formula & space group & system & theory & directionally averaged electron mobility at 300 K [cm²/Vs] & electron mobility μn (avg. in strained plane, T = 300 K) [cm²/Vs] & electron mobility μ⊥ (perpendicular to the strained plane, T = 300 K) [cm²/Vs] & 300 K hole mobility μp, avg. over crystal directions [cm²/Vs] & average hole mobility in the strained plane at 300 K [cm²/Vs] & μp normal to the strained plane at 300 K [cm²/Vs] \\
\hline
InAlPAs & Pmm2, #25 & -1% biaxial strain in the (001) plane & PBEsol on HSE06 bands with spin–orbit coupling & 372.3 & 305.8 & 505.5 & 277.9 & 315.8 & 202.1 \\